Calculated properties

one tungsten adatom on a 1×1 commensurate copper overlayer two atomic layers thick on Rh(111) | DFT (PBEsol) (remark: a lower site may have been missed; the adatom is metastable, as it's lower once it enters or rearranges the surface; it's partly embedded in the top layer; functionals disagree on its spin; the added element's arrangement is assumed) | place-exchange energy with a surface atom: -1.980 eV
amorphous GaZnO_x (Ga/Zn = 2/1), O atom (bonded to 2 Ga and 2 Zn; 3.98 Å from the defect) at an O vacancy with two H 3.4 and 5.8 Å away (charge +2; as one H on metal and a hydroxyl; the missing O was bonded to 2 Ga and 1 Zn; the metals nearest to the vacant site are Ga at 1.7 Å, Ga at 2.0 Å, Zn at 2.2 Å, Ga at 3.3 Å and Zn at 3.4 Å) | r2SCAN meta-GGA (remark: such values missed their lab check; a learned potential made the glass; includes a lasting rearrangement of the glass) | ¹⁷O quadrupolar coupling constant C_Q: -2.83 MHz | asymmetry parameter of the nuclear quadrupole interaction: 0.59